Simulation summary

1. amorphous In-Zn-O with In:Zn = 1:5, O atom (bonded to 1 In and 2 Zn at 1.92 to 2.11 Å), defect-free, melt-quenched sample 1: HSE06 on r2SCAN geometries (remark: such values missed their lab check; a learned potential made the glass) quadrupole coupling C_Q of ¹⁷O 4.06 MHz
2. non-crystalline InGaZnO4, O atom (bonded to 2 In and 1 Ga; 2.81 Å from the defect) at an O vacancy (charge +2; the missing O was bonded to 2 In and 1 Ga; nearest metals Ga at 2.1 Å, In at 2.5 Å, In at 2.5 Å, Ga at 2.6 Å and Ga at 3.3 Å): DFT (r2SCAN) (remark: such values missed their lab check; a learned potential made the glass) quadrupole coupling C_Q of ¹⁷O 3.95 MHz, field-gradient asymmetry η 0.04
3. In-Ga-Zn oxide (amorphous, 5:1:3 metal atomic ratio), O atom (bonded to 3 In and 1 Zn; 2.55 Å from the defect) at an O vacancy holding two H (charge +2; as one H on metal and a hydroxyl; the missing O was bonded to 3 In and 1 Zn; nearest metals In at 2.0 Å, In at 2.5 Å, In at 2.6 Å, Zn at 2.6 Å and In at 3.6 Å): HSE06 on r2SCAN geometries (remark: such values missed their lab check; a learned potential made the glass) quadrupole coupling C_Q of ¹⁷O 1.46 MHz
4. amorphous Ga-Zn-O with Ga:Zn = 1:2, O atom (bonded to 2 Ga and 2 Zn; 2.93 Å from the defect) at an O vacancy holding one H (charge +1; as H on metal; the missing O was bonded to 2 Ga and 2 Zn; nearest metals Ga at 1.7 Å, Zn at 2.5 Å, Zn at 2.7 Å, Zn at 3.4 Å and Ga at 3.6 Å): DFT (r2SCAN) (remark: such values missed their lab check; a learned potential made the glass; includes a lasting rearrangement of the glass) quadrupole coupling C_Q of ¹⁷O 2.72 MHz, field-gradient asymmetry η 0.85
5. non-crystalline In2O3, O atom (bonded to 4 In; 3.12 Å from the defect) at interstitial H (charge -1; as H on metal; nearest metals In at 1.8 Å, In at 2.0 Å, In at 2.5 Å, In at 3.3 Å and In at 3.7 Å): DFT (r2SCAN) (remark: such values missed their lab check; a learned potential made the glass; usually not the lowest form at this charge) quadrupole coupling C_Q of ¹⁷O 2.39 MHz, field-gradient asymmetry η 0.17
6. amorphous In-Zn oxide (In:Zn = 1:1), O atom (bonded to 2 In and 2 Zn; 3.08 Å from the defect) at interstitial H (charge +1; as a hydroxyl; nearest metals Zn at 2.4 Å, Zn at 2.6 Å, In at 2.6 Å, In at 2.8 Å and In at 3.0 Å): HSE06 on r2SCAN geometries (remark: such values missed their lab check; a learned potential made the glass) quadrupole coupling C_Q of ¹⁷O -2.24 MHz
7. In-Ga-Zn oxide (amorphous, 2:2:1 metal atomic ratio), O atom (bonded to 2 In and 1 Ga; 3.41 Å from the defect) at interstitial H (charge -1; as a hydroxyl; nearest metals Ga at 2.4 Å, Zn at 2.4 Å, Ga at 2.6 Å, In at 2.8 Å and Zn at 2.9 Å): LAK on r2SCAN geometries (remark: such values missed their lab check; a learned potential made the glass; it may ionize in a larger cell; metals trap two of the electrons, and in HSE06 such forms are almost never as stable as charge +1) quadrupole coupling C_Q of ¹⁷O 5.04 MHz
8. In-Ga-Zn oxide (amorphous, 1:3:6 metal atomic ratio), O atom (bonded to 2 In and 2 Zn; 3.88 Å from the defect) at an O vacancy holding one H (charge +1; as H on metal; the missing O was bonded to 1 In and 2 Zn; nearest metals Zn at 1.9 Å, In at 2.1 Å, Zn at 2.4 Å, Zn at 3.0 Å and Zn at 3.0 Å): DFT (r2SCAN) (remark: such values missed their lab check; a learned potential made the glass; the sign means little, as η is near 1) quadrupole coupling C_Q of ¹⁷O -2.24 MHz, field-gradient asymmetry η 1
9. amorphous In-Zn oxide (In:Zn = 5:1), O atom (bonded to 4 In; 2.52 Å from the defect) at interstitial H (charge -1; as H on metal; nearest metals In at 2.0 Å, In at 2.0 Å, In at 2.7 Å, In at 3.1 Å and In at 3.2 Å): HSE06 on r2SCAN geometries (remark: such values missed their lab check; a learned potential made the glass; usually not the lowest form at this charge; includes a lasting rearrangement of the glass) quadrupole coupling C_Q of ¹⁷O -2.41 MHz
10. amorphous In-Ga-Zn oxide (In:Ga:Zn = 4:2:3), O atom (bonded to 1 In and 2 Zn; 2.61 Å from the defect) at interstitial H (charge -1; as H on metal; nearest metals Zn at 1.7 Å, In at 2.0 Å, Zn at 2.4 Å, Ga at 3.2 Å and In at 3.2 Å): HSE06 on r2SCAN geometries (remark: such values missed their lab check; a learned potential made the glass; usually not the lowest form at this charge) quadrupole coupling C_Q of ¹⁷O 4.22 MHz
11. In-Ga-Zn oxide (amorphous, 2:1:1 metal atomic ratio), O atom (bonded to 3 In and 1 Ga; 2.87 Å from the defect) at an O vacancy holding two H (charge 0; as two H on metals; the missing O was bonded to 4 In; nearest metals In at 1.9 Å, In at 2.4 Å, In at 2.6 Å, In at 3.5 Å and In at 3.6 Å): LAK on r2SCAN geometries (remark: such values missed their lab check; a learned potential made the glass; includes a lasting rearrangement of the glass) quadrupole coupling C_Q of ¹⁷O 3.63 MHz
12. In-Ga-Zn oxide (amorphous, 2:1:2 metal atomic ratio), O atom (bonded to 1 In, 1 Ga and 1 Zn; 3.07 Å from the defect) at an O vacancy (charge 0; the missing O was bonded to 2 In and 2 Zn; nearest metals Zn at 1.6 Å, Zn at 1.7 Å, In at 1.9 Å, In at 2.6 Å and Ga at 3.4 Å): HSE06 on r2SCAN geometries (remark: such values missed their lab check; a learned potential made the glass) quadrupole coupling C_Q of ¹⁷O 5.29 MHz
13. amorphous In-Zn oxide (In:Zn = 1:3), O atom (bonded to 2 In and 2 Zn; 3.73 Å from the defect) at interstitial H (charge +1; as a hydroxyl; nearest metals Zn at 2.4 Å, Zn at 2.4 Å, Zn at 2.4 Å, In at 2.5 Å and In at 2.7 Å): HSE06 on r2SCAN geometries (remark: such values missed their lab check; a learned potential made the glass) quadrupole coupling C_Q of ¹⁷O 1.22 MHz
14. amorphous In-Zn-O with In:Zn = 1:2, O atom (bonded to 3 In and 2 Zn; 3.43 Å from the defect) at an O vacancy (charge 0; the missing O was bonded to 2 In and 2 Zn; nearest metals In at 1.5 Å, Zn at 1.9 Å, In at 2.6 Å, Zn at 3.0 Å and Zn at 3.0 Å): DFT (r2SCAN) (remark: such values missed their lab check; a learned potential made the glass) quadrupole coupling C_Q of ¹⁷O -1.51 MHz, field-gradient asymmetry η 0.48
15. amorphous In-Ga-O with In:Ga = 1:1, O atom (bonded to 2 In and 2 Ga; 3.17 Å from the defect) at an O vacancy holding one H (charge -1; as H on metal; the missing O was bonded to 3 In and 1 Ga; nearest metals Ga at 1.7 Å, In at 1.8 Å, In at 2.5 Å, Ga at 3.6 Å and Ga at 3.7 Å): LAK on r2SCAN geometries (remark: such values missed their lab check; a learned potential made the glass; metals trap two of the electrons, and in HSE06 such forms are almost never as stable as charge +1) quadrupole coupling C_Q of ¹⁷O 2.17 MHz
16. amorphous In-Ga-O with In:Ga = 2:1, O atom (bonded to 2 In and 2 Ga; 3.17 Å from the defect) at an O vacancy holding two H (charge +2; as one H on metal and a hydroxyl; the missing O was bonded to 4 In; nearest metals In at 2.1 Å, In at 2.2 Å, In at 2.3 Å, In at 2.6 Å and In at 3.6 Å): HSE06 on r2SCAN geometries (remark: such values missed their lab check; a learned potential made the glass) quadrupole coupling C_Q of ¹⁷O -1.97 MHz